First-principles data

[r²SCAN] ZnHgAs2P2 [R3m], 2/2 superlattice: DOS within ~0.4 eV of E_F = 0.255 states/eV per atom
[GGA-PBEsol] NbRuO4 [Cmmm], 1/1 superlattice: DOS within ~0.4 eV of E_F = 0.698 states/eV per atom